Calculated properties

3C-SiC, (001) in-plane biaxial strain of +3% by GGA-PBEsol → energy relative to the unstrained cell 23.38 meV/atom, mean in-plane stress, positive in tension 11.66 GPa
ZnSiN2 (space group R3m, rhombohedral), -2.25% strain applied along the [11-20] axis by GGA-PBE → energy relative to the unstrained cell 4.105 meV/atom, uniaxial stress, positive in tension -5.747 GPa
wurtzite BeTe, -0.75% strain applied along the [11-20] axis by SCAN → energy relative to the unstrained cell 0.444 meV/atom, uniaxial stress, positive in tension -0.852 GPa
AlGa2P2N (space group P3m1, trigonal), biaxially strained by -1.5% in the (11-20) plane, cell otherwise fixed by MACE-MPA-0+D3(BJ) (machine-learned potential) → energy relative to the unstrained cell 5.738 meV/atom, mean in-plane stress, positive in tension -3.731 GPa